With MACE-MPA-0 (machine-learned potential), we obtain for Au$_{5}$Cu$_{4}$ [I4/mmm, #139] a shear modulus (Hill average) of 27.80 GPa, a Young's modulus (Hill average) of 77.98 GPa, an elastic constant C11 of 154.2 GPa, an elastic constant C12 of 118.7 GPa, an elastic constant C13 of 127.4 GPa and an elastic constant C33 of 142.2 GPa.